| Formula | Space group | System | measured | Method | Remark | Result |
|---|---|---|---|---|---|---|
| UV2O6 | P-31m | neutral H interstitial, 27-atom cell | - | DFT-HSE06 | - | total spin moment ms of the cell 13 Bohr magnetons; maximum site-projected spin moment 1.392 Bohr magnetons |
| titanium niobium germanide (Ti3Nb3Ge4) | Amm2, No. 38 | neutral Ge vacancy (V_Ge) (site 2 of 3), 40-atom cell, chemical potentials of the pure elements | - | PET-OMat-S (machine-learned potential) | - | formation energy 2.59 eV |
| titanium vanadium molybdenum carbide (Ti2VMoC4) | R3m, No. 160 | - | - | DFT-r2SCAN | - | D(E) averaged from about 0.2 eV below to about 0.2 eV above EF 0.439 states/eV per atom |
| tantalum niobium oxide (TaNbO5) | C2, No. 5 | neutral Nb vacancy (V_Nb), 28-atom cell, chemical potentials of the pure elements | - | MACE-MPA-0 (machine-learned potential) | - | formation energy 12.28 eV |
| Sc6Si2C (111) surface | Fm-3m, No. 225 | thickness t = 10.0 Å | - | DFT-HSE06 | - | computed E_gap 0.00 eV |
| strontium copper bismuth selenide (SrCuBiSe3) | P2_1/m, No. 11 | (010) surface plane, thickness t = 4.1 Å | - | optB88-vdW | doubtful: it includes the strain energy of another functional's geometry | surface energy per unit area 0.54 J m⁻² |
| ordered Ba0.5Sr0.5Au2 (11-20) surface | P6/mmm, No. 191 | thickness t = 9.5 Å | - | TASK | - | D(E) averaged from about 0.2 eV below to about 0.2 eV above EF 0.216 states/eV per atom |
| intermetallic V3Pd5 | Cmmm, No. 65 | Ti at the vanadium position (Ti_V) (next to 8 Pd and 4 V), substitution level 1/12 | - | DFT-r2SCAN | - | D(E) averaged from about 0.4 eV below to about 0.4 eV above EF 1.078 states/eV per atom |
| zirconium cobalt germanide (Zr2CoGe) | P2_1/m, No. 11 | - | - | WC | - | D(E) averaged from about 0.2 eV below to about 0.2 eV above EF 0.974 states/eV per atom |
| CaCoSi | P4/nmm | (100) surface, 5.8 Å film | - | PET-OMat-S (machine-learned potential) | - | surface energy per unit area 1.05 J m⁻² |
| VCl2I | Amm2, No. 38 | neutral I interstitial (I_i), periodic cell with 32 atoms | - | r²SCAN+D3(BJ) | - | D(E) averaged from about 0.4 eV below to about 0.4 eV above EF 0.409 states/eV per atom; spin polarisation of the electronic states near the Fermi level 93.64 %; total spin moment ms of the cell 15 Bohr magnetons; maximum site-projected spin moment 1.909 Bohr magnetons |
| Ga4BAs5 | I-4, No. 82 | neutral B interstitial (B_i), 40-atom cell, chemical potentials of the pure elements | - | rVV10 | doubtful: it includes the strain energy of another functional's geometry | formation energy 3.38 eV |
| bismuth sulfide (Bi2S3) | R-3c, No. 167 | (0001) surface plane, thickness t = 12.4 Å | - | PBEsol+D3(BJ) | doubtful: it includes the strain energy of another functional's geometry | surface energy per unit area 0.60 J m⁻² |
| La2BiSbO4Te2 | Amm2, No. 38 | - | - | MACE-MPA-0 (machine-learned potential) | - | transverse sound velocity vt of the polycrystalline aggregate 1.458 km/s; Debye temperature ΘD from the average sound velocity 177.7 K |
| Ru2Pt3 | R-3m | Au substituting for Pt (next to 12 Pt), 1 in 21 | - | DFT-r2SCAN | - | D(E) averaged from about 0.4 eV below to about 0.4 eV above EF 0.999 states/eV per atom |
| Sr6S5Se | C2/m, No. 12 | - | - | DFT-PBEsol | - | direction-averaged hole mass mh (harmonic mean) 0.492 m₀ |
| intermetallic Fe3Al (100) surface | I4/mmm, No. 139 | thickness t = 10.0 Å | bulk Fe3Al (Fm-3m): band gap 0 eV (metallic, no gap) | GAM | - | computed E_gap 0.00 eV |
| BaIrCu | C2/m | (100) surface, 21.2 Å film | - | rVV10 | - | D(E) averaged from about 0.2 eV below to about 0.2 eV above EF 0.399 states/eV per atom |
| strontium tin telluride (SrSn2Te3) | C2/m, No. 12 | (010) surface plane, thickness t = 13.7 Å | - | PET-OMAD-S (machine-learned potential) | - | surface energy per unit area 0.42 J m⁻² |
| intermetallic NbRuNiAl | I-4m2, No. 119 | neutral Al vacancy (V_Al), 32-atom cell, chemical potentials of the pure elements | - | DFT-HSE06 | doubtful: it includes the strain energy of another functional's geometry | formation energy 3.52 eV |
| strontium yttrium gold selenide (SrYAuSe3) | P2_1/m, No. 11 | - | - | PET-OMat-S (machine-learned potential) | - | softest optical mode frequency at q = 0 (negative if unstable) 29.42 cm^-1 |
| Cs2SeTe2 | Cmc2_1, No. 36 | - | - | DFT-PBEsol | doubtful: the gap is so narrow that the bands may be inverted | direction-averaged hole mass mh (harmonic mean) 0.250 m₀ |
| Mg2AgF5 | Cmcm | - | - | DFT-r2SCAN | - | formation energy per atom -3.12 eV/atom |
| BaSrBiAt | R3m, No. 160 | Na at the Sr position (Na_Sr), substitution level 1/7 | - | DFT-PBEsol | doubtful | total spin moment ms of the cell 0.499 Bohr magnetons; maximum site-projected spin moment 0.069 Bohr magnetons |
| cubic ZrV2O7 | Pa-3, No. 205 | Fe at the Zr position (Fe_Zr), substitution level 1/4 | - | r²SCAN+rVV10 | - | total spin moment ms of the cell 4 Bohr magnetons; maximum site-projected spin moment 3.221 Bohr magnetons |
| ordered AlP0.8Sb0.2 | I-4, No. 82 | - | - | DFT-r2SCAN | - | atomic volume 22.1 Å³/atom |
| ordered NbW0.5Mo0.5 (110) surface | P4/mmm, No. 123 | thickness t = 9.0 Å | - | DFT-PBEsol | - | surface energy per unit area 2.92 J m⁻² |
| cesium rubidium cadmium phosphide (CsRbCd2P2) | P-3m1, No. 164 | - | - | DFT-HSE06 | - | formation energy per atom -0.39 eV/atom |
| potassium rubidium lead chloride (KRb2Pb2Cl8) | P-1, No. 2 | - | - | DFT-PBEsol | - | computed E_gap 0.00 eV |
| rubidium nickel sulfide (Rb2Ni3S4) | Fmmm, No. 69 | (110) surface plane, thickness t = 7.5 Å | - | DFT-r2SCAN | - | electron work function 3.84 eV |
| PtSeTe | P3m1, No. 156 | neutral Pt vacancy (V_Pt) (site 3 of 5), periodic cell with 45 atoms | - | rVV10 | - | D(E) averaged from about 0.4 eV below to about 0.4 eV above EF 0.423 states/eV per atom |
| intermetallic Rh4Co (110) surface | I4/m, No. 87 | thickness t = 12.5 Å | - | HISS | - | D(E) averaged from about 0.2 eV below to about 0.2 eV above EF 0.370 states/eV per atom; spin polarisation of the electronic states near the Fermi level -40.73 %; maximum site-projected spin moment 2.506 Bohr magnetons |